DFT results

## Hf14Sn in R-3
r²SCAN results
formation enthalpy: 0.0 eV per atom

## tetragonal Ni$_{5}$PdSbTe$_{2}$ in I4mm
r²SCAN results
formation enthalpy: -0.2 eV per atom

## NbNi2Be in R-3m
r²SCAN results
formation enthalpy: -0.3 eV per atom

## GdAl3 in P63/mmc
r²SCAN results
formation enthalpy: -0.5 eV per atom

## triclinic Li$_{2}$BeSi$_{5}$N$_{8}$ in P1
r²SCAN results
formation enthalpy: -1.3 eV per atom

## Sr4NiRuO8 in Cmmm
r²SCAN+U results
formation enthalpy: -2.4 eV per atom

## PtO2 in Pbcn
HSE06+D3 results
formation enthalpy: -0.4 eV per atom
experiment: PtO2 (phase not stated): formation enthalpy -134 kJ/mol (298 K)

## D024 HfPt3 in P63/mmc
r²SCAN results
formation enthalpy: -1.1 eV per atom
experiment: formation enthalpy -513 kJ/mol, or -1.33 eV/atom (298 K)

## orthorhombic lithium iridium oxide Li$_{4}$IrO$_{4}$ in Pmmm
r²SCAN results
formation enthalpy: -1.6 eV per atom

## monoclinic CsH$_{4}$BO$_{4}$ in C2
r²SCAN+rVV10 results
formation enthalpy: -1.6 eV per atom

## rhombohedral ordered SrSe$_{0.5}$S$_{0.5}$ in R$\bar{3}$m
r²SCAN results
formation enthalpy: -2.4 eV per atom

## Cs4CoO2I in C2/c
r²SCAN results
formation enthalpy: -1.2 eV per atom